DFT results

Task: estimate the r2SCAN result for Zn2SnSiP4 in I-4 (temperature: 600 K).
Answer: κL,a 13 W m-1 K-1, b-axis lattice thermal conductivity 13 W m-1 K-1 and κL along c 12 W m-1 K-1

Q: What does r²SCAN+U give for Mg3Mn2O8 in Cmce?
A: The RMS atomic displacement (Mg, a axis, 298 K) is 0.072 angstrom, the √⟨u_b²⟩ of Mg at 298 K is 0.084 angstrom, the u_rms,∥c(Mg, 298 K) is 0.077 angstrom, the RMS atomic displacement (Mn, a axis, 298 K) is 0.066 angstrom, the √⟨u_b²⟩ of Mn at 298 K is 0.060 angstrom and the u_rms,∥c(Mn, 298 K) is 0.063 angstrom.

Q: What does r2SCAN give for AgCuF6 in P312?
A: The mass-specific isochoric heat capacity at 298 K is 0.586 J g⁻¹ K⁻¹.

Q: What does r2SCAN give for BiMgRuO6 in P-31c (temperature: 600 K)?
A: The cubic anharmonic force as a percentage of the harmonic force at classical thermal displacements is 20, the percent of heat-carrying phonon scattering due to four-phonon processes is 11 and the coherence contribution to lattice thermal conductivity in percent is 18.